First-principles data

Crystal	Space group	Method	RPA energy with respect to decomposition products [meV per atom]
Nb2SrO4	Pbcm, no. 57	the RPA on the rivals' mixture (on r2SCAN's orbitals)	-32